formula & symmetry & case & theory & remark & result \\
\hline
a-SiO$_2$ (4.1 OH/nm²) & - & etch step (*O)3SiF + HCl(g) + NH3(g) → (*O)2SiClF + *OH + NH3(g) (HCl breaking the Si-O back bond, with NH3 as the proton's relay), Si site with initial bond lengths Si-F 1.58 Å and Si-O 1.60, 1.61, 1.63 Å, breaking the 1.63 Å bond, 1.45 nm² cell & r2SCAN+rVV10 & not checked against measurements; a proton is already shared or passed in the adsorbed state; one patch of a glass that a learned potential made; one site of one small amorphous model; the reference surface relaxed to a lower form; the surface is metastable, as it has a lower form & energy change on co-adsorbing the two unreacted molecules (negative means bound) -1.74 eV \\
monoclinic HfO2 & P21/c & In on Hf's site next to interstitial Cu, charge +1, spin 1/2, about C1 symmetry & HSE06 & - & total spin-up minus spin-down population of the Cu atoms 0.65 electrons; total spin-up minus spin-down population of the Hf atoms 0.00 electrons; total spin-up minus spin-down population of the In atoms 0.00 electrons; total spin-up minus spin-down population of the O atoms 0.36 electrons \\
a Ge dangling bond (backed by two Si and one Ge) near the interface of SiO2 on relaxed Si0.25Ge0.75(001) & - & 0.9 Å into the Si0.25Ge0.75 from interface 1, total charge 0, reaction: Ge-H → H in one of that atom's back bonds & HISS & one path at one site in one model; the products have a lower arrangement; the same calculation in HSE06 missed its lab check & barrier height for the reverse reaction 0.25 eV; reaction energy 1.55 eV \\
RuF₅* → RuF₄* + F* on H-precovered, Al-terminated RuAl(100) (14.9 H/nm²) & - & 1.07 nm² cell & harmonic transition-state theory on r2SCAN+rVV10//rev-vdW-DF2 & the same calculation in rev-vdW-DF2 missed its lab check on clean surfaces' barriers; the layer rearranges into a higher form than its reference, and a lower one may exist; any barrier to entering the layer is left out; may be too fast, as any rise to the separated fragments isn't counted & log10(reaction probability per collision from the gas) at 300 °C, site blocking by the layer ignored 0.0 \\
bare WC(0001), ending in W & - & ordered monolayer of the thiol C10H5F17S (R-SH → RS* + ½ H2, R = 1H,1H,2H,2H-perfluorodecyl) & optB88-vdW on rev-vdW-DF2 geometries & this kind of calculation missed its lab check & most favourable monolayer density in terms of energy per molecule (of 2.28, 2.73 and 3.42) 2.73 molecules/nm² \\
CH$_3$CH* + O* → CH$_2$CH* + OH* step on the (100) surface of Rh & - & - & harmonic transition-state theory on rev-vdW-DF2 & this method missed its lab check on barriers; a lower path, on which other bonds change too, may exist & 200 °C forward rate constant per site at unit coverages, log10(k/s⁻¹) 1.5; 300 °C forward rate constant per site at unit coverages, log10(k/s⁻¹) 3.4; 400 °C forward rate constant per site at unit coverages, log10(k/s⁻¹) 4.7; log10 k$_b$ (s⁻¹ per site, unit coverages) at 300 °C 1.3 \\
a-La$_2$O$_3$/a-SiO$_2$ interface with a nearby oxygen vacancy & - & layer: amorphous SiO$_2$, distance from interface 2: 1.5 Å, bonded atoms: 1 La + 2 Si, Fermi level: VBM of a-La$_2$O$_3$, reference: O$_2$ molecules & HSE06 & one site in one model; includes a wider rearrangement of the stack; not converged with the cell's size; not checked against measurements & defect formation energy E$_f$ for q = +2 0.03 eV; defect formation energy E$_f$ for q = +1 2.45 eV; defect formation energy E$_f$ for q = 0 5.07 eV \\
the reaction HCl* → Cl* + H* on Al/Rh-terminated RhAl(110) precovered with 8.9 O per nm² & - & 1.01 nm² cell & harmonic transition-state theory on rev-vdW-DF2 & this method missed its lab check on clean surfaces' barriers; the saddle has no imaginary mode on a rigid slab; the surface itself rearranges; may include a further rebuilding of the surface; any barrier to entering the layer is left out & log10(reaction probability per collision from the gas) at 300 °C, site blocking by the layer ignored -0.2 \\
Ca impurity at the coincidence interface of (111)-oriented Cu and (0001)-oriented Ru & - & 1 solute per 0.72 nm², 13:12 surface unit cell match, twist angle 16.1°, Ru strain -2.7% and -2.7% & r²SCAN & this method missed its lab check; an idealized interface, with no sites tried inside the Ru; the conductor would break within itself first & Rice-Wang change in work of separation per solute atom, solute on the Ru fracture surface (negative if embrittling) -2.41 eV; change in work of separation per unit area (solute on the Ru fracture surface) -0.54 J/m^2 \\
dissociation of adsorbed N$_2$H$_4$ into adsorbed NH$_2$NH and H on N(CH$_3$)$_2$-precovered Mo(321) (3.6 N(CH$_3$)$_2$ per nm²) & - & 1.11 nm² of surface per periodic cell & rev-vdW-DF2 & this method missed its lab check on clean surfaces' barriers & forward activation barrier from the adsorbed reactant 0.48 eV; activation energy of the reverse reaction from the separately adsorbed products 1.91 eV; change in transition-state energy from the clean surface, with both energies relative to the gas 0.57 eV \\
As2Se3 & C2/m & Be on As's site, on the 4i site with 6 Se neighbours at a mean 2.68 Å, in the growth that favours it most, with chemical potentials relative to the elements of -1.88 eV for Be and -0.31 eV for As & r2SCAN+rVV10 with HSE06 band edges & not checked against measurements & formation energy at the VBM for charge state +1 1.10 eV; formation energy at the VBM for charge state -1 1.18 eV; defect formation energy at mid-gap 0.65 eV \\
HF* → F* + H* on Si-terminated Mo$_3$Si(110) with 8.9 F/nm² preadsorbed & - & 1.35 nm² of surface per periodic cell & rev-vdW-DF2 & this method missed its lab check on clean surfaces' barriers; the surface itself rearranges; any barrier to entering the layer is left out & E$_a$,app (from the gas-phase reactant) 0.07 eV \\